Simulation summary

Crystal & Symmetry & System & Functional & Result \\
\hline
B20 nickel monosilicide & - & (001) surface, 11.2 Å thick & PBEsol & mean distance to the closest neighbouring atom 2.309 Å; distance between the top and bottom atomic planes of the slab 9.863 Å; minimum atomic pair distance r_min 2.247 Å \\
IGZO (InGaZnO₄) & No. 160 & (112̄0) surface, 5.0 Å thick & PBEsol & mean distance to the closest neighbouring atom 1.935 Å; distance between the top and bottom atomic planes of the slab 3.553 Å; minimum atomic pair distance r_min 1.841 Å \\
hcp Ni & P63/mmc & (10-10) surface, 8.6 Å film & PBE & mean distance to the closest neighbouring atom 2.435 Å; distance between the top and bottom atomic planes of the slab 6.929 Å; minimum atomic pair distance r_min 2.410 Å \\
cadmium zinc selenide CdZn₄Se₅ & No. 160 & (112̄0) surface, 6.1 Å thick & PBEsol & mean distance to the closest neighbouring atom 2.419 Å; distance between the top and bottom atomic planes of the slab 4.731 Å; minimum atomic pair distance r_min 2.379 Å \\
cobalt (Co) & - & (001)-oriented film, ~14 Å thick, outermost Co replaced by Ni & PBEsol & mean distance to the closest neighbouring atom 2.416 Å; thickness t measured between outermost atomic centres 11.97 Å; separation between a replacement atom and the closest atom in the rest of the thin film 2.394 Å \\
In2SeS & P3m1 & sheet, 2 layers & PBE+D3(BJ) & mean distance to the closest neighbouring atom 2.593 Å; thickness t measured between outermost atomic centres 13.39 Å; average interlayer spacing 8.022 Å \\
tungsten dinitride (WN₂) & No. 194 & (112̄0) surface, 4.4 Å thick & PBEsol & mean distance to the closest neighbouring atom 1.530 Å; distance between the top and bottom atomic planes of the slab 2.884 Å; minimum atomic pair distance r_min 1.305 Å \\
α-ZrSi & Pnma & (010) surface, 3.8 Å film & PBE & mean distance to the closest neighbouring atom 2.569 Å; distance between the top and bottom atomic planes of the slab 2.080 Å; minimum atomic pair distance r_min 2.412 Å \\
GaCo intermetallic & - & (110)-oriented film, ~12 Å thick, outermost Ga replaced by Al & PBE & mean distance to the closest neighbouring atom 2.454 Å; thickness t measured between outermost atomic centres 10.40 Å; separation between a replacement atom and the closest atom in the rest of the thin film 2.506 Å \\
magnesium stannide (Mg₂Sn) & No. 189 & (101̄0) surface, 4.9 Å thick & LDA & mean distance to the closest neighbouring atom 2.967 Å; distance between the top and bottom atomic planes of the slab 3.142 Å; minimum atomic pair distance r_min 2.939 Å \\
TiAsI & P3m1 & sheet, 1 layer & rev-vdW-DF2 & mean distance to the closest neighbouring atom 2.634 Å; thickness t measured between outermost atomic centres 3.176 Å; a 3.754 Å \\
K₄OI₂ & No. 139 & (100) surface, 5.4 Å thick & PBE & mean distance to the closest neighbouring atom 2.843 Å; distance between the top and bottom atomic planes of the slab 3.608 Å; minimum atomic pair distance r_min 2.509 Å \\
Pd₄GeSi & No. 12 & (100) surface, 13.2 Å thick & PBEsol & mean distance to the closest neighbouring atom 2.434 Å; distance between the top and bottom atomic planes of the slab 11.17 Å; minimum atomic pair distance r_min 2.363 Å \\
ilmenite magnesium metastannate & - & (0001) surface, 14.1 Å thick & PBEsol & mean distance to the closest neighbouring atom 2.012 Å; distance between the top and bottom atomic planes of the slab 12.29 Å; minimum atomic pair distance r_min 1.901 Å \\
hexagonal close-packed silver & - & (0001) surface, 11.8 Å thick & PBEsol & mean distance to the closest neighbouring atom 2.861 Å; distance between the top and bottom atomic planes of the slab 9.346 Å; minimum atomic pair distance r_min 2.859 Å \\
B2 IrGa & - & (110) surface, 8.7 Å thick & PBE & mean distance to the closest neighbouring atom 2.591 Å; distance between the top and bottom atomic planes of the slab 6.885 Å; minimum atomic pair distance r_min 2.542 Å \\